DFT results

H impurity at the Σ5 (210)[001] symmetric tilt grain boundary in face-centered cubic Cu, solute coverage of one atom per 0.86 nm² / PBEsol (remark: the same calculation in r2SCAN missed its lab check) / E_seg at the most stable segregation site, relative to an interstitial site in bulk Cu (negative if bound): -0.26 eV